DFT results

C in Fd-3m, B on C's site next to B on C's site, in its lowest form at each charge / r²SCAN (remark: the pair may not be bound) / algebraically smallest eigenvalue of Pij, the elastic dipole tensor, in the -2 charge state with EF at the valence-band edge (positive if the crystal expands) 10.6 eV / middle principal elastic dipole moment at charge -2, Fermi level at VBM (sign convention: positive expands the crystal) 10.6 eV / maximum principal elastic dipole, charge -2, EF − E_VBM = 0 (positive for expansion) 10.9 eV
HfO2:Dy (12.5 cat%) in the monoclinic P21/c phase with compensating V_O on 3.12% of sites, stress-free, Hf28Dy4O62 SQS supercell, one configuration / r²SCAN (remark: not checked against measurements; 4f levels left out) / theoretical band gap (counting any defect levels) 4.2 eV
gaseous PO2Cl⁺, doublet, cation of: chlorodioxophosphorus / ωB97X-D3(BJ) / P partial atomic charge (Hirshfeld) 0.76 e / minimum Hirshfeld atomic charge q(O) -0.15 e / Hirshfeld charge of the most positive oxygen atom 0.06 e / Cl partial atomic charge (Hirshfeld) 0.33 e / integrated spin density on the P atom (Hirshfeld partitioning) 0.03 / lowest Hirshfeld atomic spin density among the O atoms 0.08
isolated neutral Rb–Sr diatomic system, lowest electronic state found, relative to the separated-atom limit / scalar-relativistic PBE0 (remark: not checked against measurements) / interatomic potential at 2.2 Å 5.097 eV / interatomic potential at 2.4 Å 3.236 eV / interatomic potential at 2.6 Å 2.183 eV / interatomic potential at 2.8 Å 1.533 eV / interatomic potential at 3 Å 1.100 eV / interatomic potential at 3.25 Å 0.667 eV
amorphous In-Ga-Zn oxide (In:Ga:Zn = 1:3:2), O atom (bonded to 1 In, 1 Ga and 1 Zn at 1.84 to 2.16 Å), defect-free, quenched sample 3 / r²SCAN (remark: such values missed their lab check; a learned potential made the glass) / nuclear quadrupole coupling constant C_Q of ¹⁷O 4.77 MHz / quadrupolar asymmetry parameter ηQ 0.27
elemental silver, F_{i} migration, path: the lowest for long-range travel / RPBE (remark: a doubtful electronic state; the same calculation in PBEsol missed its lab check) / lowest principal value of the elastic dipole difference, saddle point minus orientation-averaged ground state (positive = expansive) -2.3 eV / intermediate principal value of the saddle-point elastic dipole tensor relative to the orientation-averaged ground state (positive = expansive) 2.8 eV / largest principal value of the saddle-point elastic dipole tensor relative to the orientationally averaged ground-state dipole tensor (positive for lattice expansion) 2.8 eV
the gas-phase dissociative electron attachment e⁻ + NiH2 → NiH + H⁻ / ωB97M-V//ωB97X-D3(BJ) (remark: not checked against measurements; a ground state's spin is unsure) / thermochemical threshold at 0 K 1.19 eV
bare α-quartz SiO2(0001), closed by siloxane bridges, reaction Hf(NEtMe)4 → Hf(NEtMe)3* + NEtMe* (dissociative adsorption), periodic surface cell, 1.44 nm² / rev-vdW-DF2//r²SCAN+rVV10 (remark: not checked against measurements; may be largely strain) / energy change on going from the separated reactants to the product 2.40 eV
silicon, complex of In on a lattice site and Ga on a lattice site, charge -1, spin 1/2, about C3v symmetry, nucleus: Ga with 3 Si at 2.36 to 2.37 Å and 1 In at 2.68 Å, part of the defect and with the most spin / r²SCAN on HSE06 geometries / spin-up minus spin-down electron count in the atom's Voronoi cell 0.267 electrons
O-covered Mo(110) (0.50 ML, threefold sites, 2×1), surface Mo atom (bonded to O and 9 Mo, and to N and F of the adsorbate; 1.0 Å below the adsorbate-free surface's top heavy atom) beside reacted NF3 (split into N (on Mo) and 3 × F (on Mo)), surface coverage 0.89 nm⁻² / r²SCAN+rVV10 (remark: other products may be lower) / bond length d(Mo-O) 1.96 Å / shortest Mo–Mo bond length 2.56 Å / Mo-Mo bond length (max) 3.34 Å / bond length between surface Mo and adsorbate N 1.92 Å / bond length between surface Mo and adsorbate F 2.09 Å
formation of SiH3F and GeH4 from HF and SiH3(GeH3) in aqueous solution, purely implicit solvation in pure water, undissociated molecules at 1 M / LC-ωPBE-D3(BJ)/SMD//B3LYP-D4 (remark: checked against only a few measurements; the continuum hydrates HF too weakly) / G(products) − G(reactants) at 25 °C -90.6 kJ mol⁻¹
gallium antimonide, W in an interstitial position / r²SCAN+rVV10 (remark: this charge state isn't settled) / Bader charge on W for defect charge state q = +2 0.43 e
amorphous InGaZnO_x (In/Ga/Zn molar ratio 4/2/3), O atom (bonded to 1 In and 2 Ga at 1.96 to 2.22 Å), quenched sample no. 1, free of defects / r²SCAN (remark: such values missed their lab check; a learned potential made the glass; the sign means little, as η is near 1) / nuclear quadrupole coupling constant C_Q of ¹⁷O 3.41 MHz / quadrupolar asymmetry parameter ηQ 0.96
breaking of the Si-N bond by HF2⁻(aq) in SiN_x modeled as the cluster Si(NH2)F2-NH2, 3 added explicit waters, c(etchant) = 1 mol/L, along the associative path / ωB97M-V/C-PCM//B3LYP-D4 (remark: this method missed its lab check) / Gibbs free energy of the third intermediate (adduct) relative to the separated reactants at 25 °C -45.8 kJ mol⁻¹ / ΔG_TS4 relative to the sum of the isolated reactants (Si-N scission, T = 25 °C) -22.4 kJ mol⁻¹ / ΔG of the product complex vs. separated reactants (25 °C) -97.6 kJ mol⁻¹
Sc- and Ta-codoped o-HfO2 (Pca2₁), Sc at 6.25% and Ta at 6.25% of the cation sublattice, unstressed, one Hf28Sc2Ta2O64 SQS, uniform polarization inversion, polar → tetragonal → reversed polar / HSE06 on r²SCAN+rVV10 geometries (remark: not checked against measurements) / activation barrier for ferroelectric switching 77.0 meV per formula unit
B-substituted GaN in the layered hexagonal phase, kept flat, with B at 8.33% cation-site occupancy, film constrained in plane to the (0001) net of the wurtzite phase, equibiaxial strain -3%, alloy modeled by one Ga44B4N48 SQS / r²SCAN+rVV10 / V per cation 23.78 Å³ / c/a ratio 1.972 / average biaxial film stress σf (compressive negative) -15.1 GPa
asymmetric 48.2° grain boundary (5 -7 1)/(-1 -1 1) (Σ15) in CsCl-type IrAl / PBEsol + SOC + Landauer transport (remark: the same calculation in r2SCAN missed its lab check on pure metals' clean boundaries; may not be converged) / resistance–area product (RA) 8.47 fΩ m² / mean electron reflection probability for incidence from the (5 -7 1) grain 72.4 % / mean electron reflection probability for incidence from the (-1 -1 1) grain 71.6 % / specific Landauer conductance (per unit area) 0.08503 ×10¹⁵ S/m²
OH-terminated amorphous InGaZnO4 (6.9 OH nm⁻²), Cl atom (bonded to Si, and to Zn of the surface; accepting an H bond from O) of intact adsorbed SiCl4, surface coverage 0.86 nm⁻² / r²SCAN on r²SCAN+rVV10 geometries (remark: one small patch, and a learned potential made the glass; the surface is metastable, as it has a lower form; at best metastable, as a reacted form is lower) / Cl Bader charge (ground state) -0.71 e / final-state partial charge on Cl from Bader analysis, including the charge of the core hole -0.02 e / Bader electron gain ΔN of the adsorbate in response to core ionization (overestimates the transferred charge) 0.20
diffusion of the O vacancy along the Σ5 (210)[001] symmetric tilt grain boundary in rock-salt MgO, charge 0 / GGA-PBEsol (remark: not checked against measurements; not relaxed in its magnetic state) / ΔEm ([001]) 2.61 eV / ΔEm ([1-20]) 2.87 eV / lowest-direction migration energy relative to bulk -1.64 eV / migration barrier in the easiest direction minus the bulk's, plus the segregation energy -2.22 eV
surface step AlH(CH3)2* + TiF4* → AlH(CH3)2F* + TiF3* on the aluminum-terminated (110) face of Al3Ti / r²SCAN+rVV10//rev-vdW-DF2 (remark: this method puts whole depositions too far uphill; may include the slab's own magnetism) / surface reaction energy ΔE, each adsorbate in its own cell 0.55 eV
Sn_Si defect 2.5 Å beneath the Ni/Si-terminated (111) surface of NiSi, shortest axis b, longest axis c / rev-vdW-DF2 (remark: this method missed its lab check on pure metals) / energy change on replacing one silicon atom with tin (source: solid α-tin, sink: solid silicon) 1.16 eV / energy change on moving the impurity to this site from an equivalent site 4.9 Å below the surface -0.05 eV
Si32C16O48H32 model of organosilicate glass (SiCOH) in which one bridge in four is CH2, one HF molecule, at rest in the lowest-energy site of one cell, centered 2.26 Å from the nearest atom of the pristine glass, shortest contact H–O 1.65 Å / r²SCAN+rVV10 (remark: the glass is a bond-switching model) / molecular Bader charge -0.04 e / intramolecular bond length 0.958 Å / greatest distance moved by any atom of the glass 0.25 Å / strain energy of the glass network 0.06 eV
Rh3Se8 in R-3, after r2SCAN structural relaxation / PBEsol + Boltzmann transport with a constant mean free path (remark: the same calculation in r2SCAN missed its lab check; so anisotropic that a polycrystal's value can lie far from the mean) / Hall carrier concentration nH at 295 K (from the magnitude of the mean RH) 0.413 ×10²² cm⁻³ / Hall mobility per nm of mean free path at 295 K 4.23 cm²/(V s)
vitreous AlN, reaction Al-N + NH3 → Al-NH2 + H-N of one molecule with one Al-N bond, single representative site, r(Al–N) = 1.9 Å, 4 N on the attacked Al, 4 Al on the leaving N, angles to the bond 112°/116°/121° / r²SCAN+rVV10 (remark: not checked against measurements; a learned potential made the glass; other bonds change too; the search is unsure in glasses with a metal) / reactant complex energy with respect to the isolated molecule and the empty glass 4.06 eV